DFT results

Cu$_7$Cs$_2$Sb$_2$ (0001) (space group No. 150) by r2SCAN+rVV10 → E$_{surf}$ 0.16 J/m²
BaHgSe2 (space group Cmc21) by the study of doping limits (r2SCAN, against HSE06's band edges) → p-type pinning energy relative to the VBM 0.36 eV, E$_C$ − E$_F$ at the n-type doping limit 0.55 eV, minimum of the electron and hole doping limits 0.36 eV
Au$_2$Re$_2$TaTi$_2$ (space group No. 139) by r2SCAN → E$_{form}$ -0.52 eV atom⁻¹
niobium(V) oxytriiodide (NbOI$_3$) (space group No. 5), (20$\bar{1}$) surface plane by r2SCAN+rVV10 → ionization potential 5.92 eV
CaCu2TiO4 (space group P2/c) by r2SCAN → E$_{form}$ -2.29 eV atom⁻¹
CHP (01$\bar{1}$8) (space group No. 160) by r2SCAN+rVV10 (remark: may be polar) → E$_{surf}$ 0.99 J/m²
ordered Cu$_3$Te$_{1.5}$S$_{0.5}$ (space group No. 16) by r2SCAN+rVV10 → total magnetic moment per atom 0.00 μB/atom
AlPt$_8$Pd$_4$Ni (117) (space group No. 38) by r2SCAN → E$_{surf}$ 1.65 J/m²
GaAuPtSi (space group No. 31) by r2SCAN → incompressibility 134 GPa
Sr$_2$P$_7$I (space group No. 198) by r2SCAN → incompressibility 31 GPa
Al$_3$Zr$_{12}$N$_4$ (space group No. 25) by r2SCAN → E$_{form}$ -1.01 eV atom⁻¹
AlInBa$_2$O$_5$ (space group No. 194) by HSE06 → calculated smallest direct band-gap energy E$_g$,dir 3.50 eV, mass density 5.63 g cm⁻³, E$_{compound}$ − E$_{competing}$ phases 15 meV atom⁻¹
Al$_2$La$_8$Ba$_2$Sb$_2$O$_3$ (space group No. 123) by r2SCAN+rVV10 → surface energy γ of the lowest-energy face in its most stable termination 0.47 J/m², Φ (lowest-energy face, lowest-energy termination) 1.92 eV
Cu$_3$O$_4$ (110) (space group No. 65) by r2SCAN+U+rVV10 → E$_{surf}$ 0.73 J/m²
half-Heusler ErNiSb (space group F-43m) by HSE06 (remark: 4f levels left out) → calculated smallest direct band-gap energy E$_g$,dir 1.55 eV, calculated fundamental gap including spin–orbit effects 0.41 eV
ZnAl2As2Te (space group Pmn21) by HSE06 → HSE06 hole complexity factor 1.4, smallest eigenvalue of the HSE06 hole effective mass tensor 0.19 m_e, HSE06-calculated hole mass m$_h$ along the highest-mass direction 2.83 m_e, smallest HSE06-calculated vertical energy distance from the hole band to the next band near the VB edge 0.11 eV, assured HSE06 complexity factor for holes 1.4, assured hole density-of-states effective mass (HSE06) 0.54 m_e